Compound, Space group, System, Theory, Remark, Result, measured
Cu2SbTe, P-6m2, -, r2SCAN, -, volume 19.9 Å³ per atom, -
NbMo2W, P4/mmm, -, HSE06, -, volume 16.0 Å³ per atom, -
Y3AlN, Pm-3m, -0.8% isotropic strain within the (111) plane, r2SCAN, -, "resistivity times mean free path, ρλ (along c) 22.19 10⁻¹⁶ Ω m²; energy relative to the unstrained cell 1.822 meV/atom; mean in-plane stress, positive in tension -1.719 GPa", -
MgHg2S3, P3m1, -, PET-OMAD-S (machine-learned potential), -, lowest optical phonon at the zone centre (negative if imaginary) 17.38 cm⁻¹, -
Nb2Ti2CN2, Imm2, -, optB88-vdW, -, volume 11.7 Å³ per atom, -
cubic perovskite BaNbO3, Pm-3m, -, LDA, -, Poisson's ratio (Hill average) 0.288; longitudinal speed of sound in a polycrystal 6.947 km/s; transverse speed of sound in a polycrystal 3.787 km/s; elastic Debye temperature 528.3 K, -
Hg2MnZnS2Se2, P1, -, PBEsol+U, -, largest spin moment on one atom 4.491 μB, -
Sc3In3GaN7, R3m, +1% isotropic strain within the (0001) plane, r2SCAN, without LO-TO splitting, highest zone-center phonon frequency 644 cm⁻¹, -
NaAlAsH, P63mc, +2% uniaxial strain along [11-20], evGW@r2SCAN, -, theoretical smallest direct gap 3.982 eV, -
Pd4ZnGaP, P4/mmm, -, r2SCAN-L, doubtful, density of states within about 0.2 eV of the Fermi level 0.559 states/eV per atom, -
TiNbP2, P-3m1, -, optB88-vdW, -, lowest optical phonon at the zone centre (negative if imaginary) 199.8 cm⁻¹, -
KGaSi, P63/mmc, -, PBEsol, without LO-TO splitting, highest zone-center phonon frequency 376 cm⁻¹, -
AgCu2AsTe4, I-42m, +0.8% biaxial strain in the (001) plane, PET-OMAD-S (machine-learned potential), -, lowest optical phonon at the zone centre (negative if imaginary) 32.02 cm⁻¹, -
Rb2AuCl, Fm-3m, -, PET-OMat-S (machine-learned potential), -, bulk modulus 13 GPa, -
Zn4SnSe5, I4/mmm, -, r2SCAN, -, lowest optical phonon at the zone centre (negative if imaginary) -59.74 cm⁻¹, -
Cu4Cd2SiGeS8, Pm, -, PBEsol+D3(BJ), -, hole mass (harmonic mean over directions) 0.446 m_e, -
NaLiAu2F8, C2/m, "+3.6% (001) biaxial strain, out-of-plane dimension fixed", GLLB-SC, -, theoretical band gap 4.13 eV, -
LaCuOTe, P4/nmm, -, B1WC, -, theoretical smallest direct gap 2.254 eV, "band gap 2.31 eV (298 K, bulk sample)"
Mn2NiAl3, P4/mmm, -, PBEsol, -, transverse speed of sound in a polycrystal 3.933 km/s; elastic Debye temperature 563.2 K, -
MoRh2Al, P4/mmm, -, PBEsol, -, elastic constant C13 188.0 GPa; elastic constant C33 363.2 GPa; elastic constant C44 174.1 GPa; Poisson's ratio (Hill average) 0.262; longitudinal speed of sound in a polycrystal 6.670 km/s; transverse speed of sound in a polycrystal 3.788 km/s, -
In2Al5As4P3, R3m, -, r2SCAN, -, volume 23.3 Å³ per atom, -
SrLaAg2As2, P-3m1, -, optPBE-vdW, -, formation energy -0.81 eV per atom, -
InNbF6, Fm-3m, -, AM05, without LO-TO splitting, highest zone-center phonon frequency 667 cm⁻¹, -
Hg4SSeTe2, I-42m, +2.4% uniaxial strain along [110], PET-OMat-S+D3(BJ) (machine-learned potential), -, "energy relative to the unstrained cell 1.919 meV/atom; uniaxial stress, positive in tension 0.810 GPa", -
Ag2Hg2P2Se3S5, P1, -, r2SCAN, -, volume 23.5 Å³ per atom, -
Rh2PtSn, P4/mmm, -, PBEsol, -, elastic constant C13 195.7 GPa; elastic constant C33 313.8 GPa; elastic constant C44 132.0 GPa; Drude plasma energy (mean over directions) 4.777 eV; Drude plasma energy (in the basal plane) 4.594 eV; Drude plasma energy (along c) 5.123 eV, -
PbSn3Se2S2, Cmmm, -, HSE06, doubtful: it includes the strain energy of another functional's geometry, energy of mixing from PbSn3Se4 and PbSn3S4 in the Cmmm structure 15.49 meV/atom, -
Zr2PbGeS6Se2, Cm, -, r2SCAN+D3(BJ), -, mean distance from Ge to its 3 nearest neighbours 2.411 Å; mean distance from Pb to its 3 nearest neighbours 2.640 Å, -
Cd4STeSe2, Pc, -, Stillinger-Weber (force field), -, volume 28.4 Å³ per atom, -
SrAg2AlGe, Imm2, -, PET-OMat-S (machine-learned potential), -, bulk modulus 57 GPa, -
Y2TiAlC, P4/mmm, -, PET-OMAD-S (machine-learned potential), -, volume 19.7 Å³ per atom, -
Hf4GaP, I422, -, HSE06, -, theoretical band gap 0.00 eV, -